Simulation summary

Calculations on the (100) surface of V2WRe4Al (space group I4/mmm) with r2SCAN meta-GGA yield a surface energy of 3.27 J/m².

With r²SCAN+rVV10, we obtain for TaS$_{2}$ (space group Ama2) a calculated excess of a free layer's least direct gap over its band gap of 0.03 eV, a depth of a free layer's highest filled level below the vacuum's of 6.09 eV, a step in the vacuum level across a free layer of 0.00 eV, a calculated excess of a free layer's band gap over the crystal's of 0.03 eV and a net moment of a free layer of 0.8 μB per nm².

With r2SCAN meta-GGA, we obtain for the (01$\bar{1}$3) face of Gd$_{2}$C (space group P$\bar{3}$m1) a work function of 2.83 eV.

Calculations on the (001) face of UHf$_{3}$C$_{4}$ (space group P4/nmm) with RPBE (remark: on (001), next to C and U) yield a barrier to splitting gaseous N2 in RPBE of 0.28 eV and an energy of N2's fragments side by side in RPBE of -2.31 eV.

Calculations on TaNbO4 (space group P21) with r2SCAN meta-GGA yield a volume of 11.7 Å³ per atom.

Calculations on HfGeO4 (space group I41/a) (ion: O, by: vacancy, directions: 3) with HSE06 (on a learned potential's structures, which DFT didn't relax again where its forces were small, with any size correction from that potential's own relaxations, and in HSE06's lattice) yield a migration barrier for O by vacancies in all three directions, by HSE06 of 1.50 eV.

Calculations on the (110) surface of Sr3BSbN2 (space group Pm-3m) with r²SCAN+rVV10 yield an ionization potential of 2.57 eV.

Calculations on ordered BeGe$_{0.5}$Si$_{0.5}$As$_{2}$ (space group P222$_{1}$) with r²SCAN+rVV10 yield a bulk modulus of 82 GPa.

With r2SCAN meta-GGA, we obtain for TlCu$_{4}$S$_{3}$ (space group P4/mmm) a volume of 17.5 Å³ per atom.

Calculations on θ-TaN with r²SCAN+rVV10 yield a calculated band gap of 0.00 eV. When TaN (ε, hexagonal, P-62m) is measured, the band gap is 0 eV (a metal, no gap).

Calculations on MnRuGa$_{2}$ (space group I4/mmm) with r2SCAN meta-GGA yield a net magnetic moment of 0.00 μB per atom.

Calculations on Cs2Li4SrGe16Si8P24 (space group P4/m) with r²SCAN+rVV10 (remark: with most of the surface rearranged) yield a mean surface energy of the equilibrium shape of 0.45 J/m², a share of the equilibrium shape on its main form of face of 51 %, a flatness of the equilibrium shape of 1, an elongation of the equilibrium shape of 2.85, a sphericity of the equilibrium shape of 0.82 and a formation energy of a 5 nm particle of -0.176 eV per atom.

Calculations on LaF3 (space group Pnma) with r2SCAN meta-GGA yield a density of 5.70 g/cm³, an energy above competing phases of 12 meV/atom and a cohesive energy of 6.12 eV/atom. Experimentally, LaF3 (P-3c1) has a density of 5.9 g/cm³ (293 K) and a cohesive energy of 6.13 eV per atom (heats of formation).

With r²SCAN+U, we obtain for W$_{2}$O$_{3}$ (space group R$\bar{3}$c) a volume of 11.7 Å³ per atom.

With r2SCAN meta-GGA, we obtain for LaPdH3 (space group Pm-3m) a density of 7.28 g/cm³, a cohesive energy of 3.57 eV/atom and a states at Fermi level of 0.277 per eV per atom.

Calculations on CsCu5AuP2 (space group P4/nmm) with r2SCAN meta-GGA yield a net magnetic moment of 0.00 μB per atom.

With r2SCAN meta-GGA, we obtain for Ta12Nb12In7C12 (space group R3m) a net magnetic moment of 0.00 μB per atom.

With r²SCAN+rVV10, we obtain for RaHfS$_{3}$ (space group I4/mcm) a formation energy of -2.14 eV per atom.

Calculations on BiSnI$_{5}$ (space group C2/m) with r2SCAN meta-GGA yield an electronic permittivity by r2SCAN of 6.16.

Calculations on Na2O2 (space group P-62m) (start: r²SCAN) with G0W0@r²SCAN yield a least direct gap by G0W0 from r2SCAN of 6.51 eV and an excess of the least direct gap over the band gap by G0W0 from r2SCAN of 0.46 eV.

With r2SCAN meta-GGA, we obtain for Ni3RhPt2 (space group P2/m) a largest atomic moment of 1.02 μB, a magnetisation of 0.67 T and a size of the spin polarisation at Fermi level of 61 %.

Calculations on Cs$_{4}$Ca$_{4}$La$_{10}$Te$_{15}$ (space group P$\bar{3}$m1) with HSE06 hybrid DFT yield a calculated band gap of 0.00 eV.

Calculations on interstitial copper in Cr$_{2}$Zr$_{2}$SiO$_{12}$ (space group C2/c) with r2SCAN meta-GGA yield a binding energy of one added Cu atom of -0.17 eV, a volume that one added Cu atom takes up of -18.1 Å³ and a change of the cell's net moment with one Cu atom added of 1 μB.

With r2SCAN meta-GGA, we obtain for KTaMoO$_{6}$ (space group Cc) a volume of 16.1 Å³ per atom.